Computed values

## OH-covered SiO2 (101) surface (α-cristobalite model) with 4.9 (Si-O)3Si-OH groups per nm², etch step (*CH2)(*O)2SiF + H(g) → (*O)2SiHF + *CH2• (H• breaking the Si-C back bond, from the Si side; CH2 in place of one of the site's O neighbours), surface area of 1.63 nm² per cell
rev-vdW-DF2//r2SCAN+rVV10 results
remark: r2SCAN+rVV10 missed its lab check on barriers; semilocal DFT tends to lower or remove radicals' barriers
ΔE‡ relative to the adsorbed state: 0.70 eV
transition-state energy relative to the separated reactants: 0.64 eV
activation barrier in the reverse direction: 0.28 eV
highest overall barrier between any state and a later state on the energy profile: 0.70 eV

## otherwise clean Si(001)-2×1, calculated in a cell of four dimers, reaction H* + H* → H2(g) (recombinative desorption) at the two atoms of one dimer (Si-H and Si-H), A = 1.18 nm² per surface cell
r2SCAN+rVV10 results
remark: this method missed its lab check on barriers
energy barrier: 2.47 eV
E_b,rev referenced to the adsorbed products: 0.44 eV